Calculated properties

## zinc-blende GaAs, Be_Ga defect, net charge -1 e
r2SCAN results
d_Be–As (4 nearest As): 2.29 Å
force constant k of the Be–As stretch (4 nearest As atoms): 3.8 eV/Å²